Calculated properties

RbMnSb [P4/nmm, No. 129], on the lattice of RbMnBi / r2SCAN+rVV10 / net magnetization: 0.0 μB/atom
CeCo2Al3 [P6/mmm] / GGA-PBEsol / net magnetization: 0.1 μB/atom